Calculated properties

Q: What does HSE06 ΔSCF on r2SCAN+rVV10 geometries give for a Si atom (bonded to 2 H and 2 Cl) of intact adsorbed SiH2Cl2 on bare a-Al<sub>2</sub>O<sub>3</sub> (adsorbed at a surface density of 0.90 × 10¹⁴ per cm²) (remark: not checked against measurements; one small patch, and a learned potential made the glass; at best metastable, as a reacted form is lower)?
A: The Si 2p3/2 XPS chemical shift vs. Si bonded to 2 H and 2 Cl in SiH<sub>2</sub>Cl<sub>2</sub> vapor is -0.01 eV.

Q: What does PBEsol ΔSCF on r2SCAN+rVV10 geometries give for a Si atom (in Cl3Si; bonded to 3 Cl, and to O of the surface) of the adsorbed product of the step SiCl4 → SiCl3* + Cl* on pristine monoclinic HfO<sub>2</sub>(-111) (adsorbed at a surface density of 0.76 × 10¹⁴ per cm²) (remark: not checked against measurements; the product may have lower forms)?
A: The shift in Si 2p3/2 core ionisation energy relative to silicon attached to 4 Cl in SiCl<sub>4</sub> gas is -1.41 eV.

Q: What does CCSD(T) with a fixed core hole on r2SCAN+rVV10 geometries give for a Si atom (bonded to 4 C) of gaseous tetramethylsilane (SiMe4) (isolated-molecule calculation)?
A: The shift in Si 2p3/2 core ionisation energy relative to silicon attached to 4 H in SiH<sub>4</sub> gas is -1.37 eV.

Task: estimate the r2SCAN ΔSCF on r2SCAN+rVV10 geometries result for a Si atom (in Cl2H3N2Si; bonded to N and 2 Cl, and to N of the surface) of the adsorbed product of the step N-SiCl3* + N2H4 → N-SiCl2(NHNH2)* + HCl (earlier: SiCl4 binds at N-H and loses Cl as HCl) on β-Si3N4(0001) with 6.0 NH2 and 6.0 NH per nm² (coverage 0.67 per nm²) (remark: not checked against measurements; the product may have lower forms).
Answer: shift in Si 2p3/2 core ionisation energy relative to silicon attached to 4 Cl in SiCl<sub>4</sub> gas -3.48 eV, Si 2p3/2 XPS shift due to initial-state effects, relative to Si with 4 bonded Cl neighbors in SiCl<sub>4</sub> vapor -2.55 eV and final-state contribution to the Si 2p3/2 core-level shift relative to Si bonded to 4 Cl in gas-phase SiCl<sub>4</sub> -0.93 eV

Q: What does r2SCAN ΔSCF on r2SCAN+rVV10 geometries give for a Si atom (bonded to C and 2 Cl, and to 2 O of the surface) of intact adsorbed Si(nPr)Cl3 on hydroxylated (-111) face of monoclinic-phase ZrO<sub>2</sub> bearing 4.5 bridging OH groups per square nanometer (adsorbed at a surface density of 0.75 × 10¹⁴ per cm²) (remark: not checked against measurements; partly dissociated, with a bond stretched by over 18%; at best metastable, as a reacted form is lower; a bond of the surface opens)?
A: The core-level Si 2p3/2 binding-energy shift (relative to Si bonded to C and 3 Cl in gaseous Si(nPr)Cl3) is -1.86 eV, the initial-state part of the Si 2p3/2 shift (relative to Si bonded to C and 3 Cl in gaseous Si(nPr)Cl3) is -0.54 eV and the final-state (screening) part of the Si 2p3/2 shift (relative to Si bonded to C and 3 Cl in gaseous Si(nPr)Cl3) is -1.32 eV.

Task: estimate the PBEsol ΔSCF on r2SCAN+rVV10 geometries result for a Si atom (in Cl3Si; bonded to 3 Cl, and to 3 Pd of the surface) of reacted SiHCl3 (split into Cl3Si (on Pd) and H (on Pd)) on clean Pd(111) surface (adsorbed at a surface density of 0.95 × 10¹⁴ per cm²) (remark: not checked against measurements; other products may be lower).
Answer: vacuum-referenced Si 2p3/2 BE shift (WF of the adsorbate-free surface added) from Si coordinated to H and 3 Cl in SiHCl<sub>3</sub> vapor -2.94 eV

Q: What does HSE06 ΔSCF on r2SCAN+rVV10 geometries give for a Si atom (bonded to 2 H and 2 I) of intact adsorbed SiH2I2 on bare Si<sub>0.5</sub>Ge<sub>0.5</sub>(100) slab with surface dimers buckled in a p(2 × 2) pattern (adsorbed at a surface density of 0.82 × 10¹⁴ per cm²) (remark: not checked against measurements; one random arrangement of the alloy; at best metastable, as a reacted form is lower; less sure, as electrons probably drifted into a level that the hole pulls down)?
A: The Si 2p3/2 XPS chemical shift vs. Si bonded to 2 H and 2 I in SiH<sub>2</sub>I<sub>2</sub> vapor is -1.13 eV.

Task: estimate the PBEsol ΔSCF on r2SCAN+rVV10 geometries result for a Si atom (in a molecule with no bond to the surface; bonded to N and 3 C) of intact adsorbed SiMe3(NMe2) on Ru(0001) fully covered with fcc-site H (adsorbed at a surface density of 0.99 × 10¹⁴ per cm²) (remark: not checked against measurements; the hole is probably overscreened in this small cell).
Answer: core-level Si 2p3/2 binding-energy shift (relative to Si bonded to N and 3 C in gaseous SiMe3(NMe2), after adding the adsorbate-free surface's work function) -0.67 eV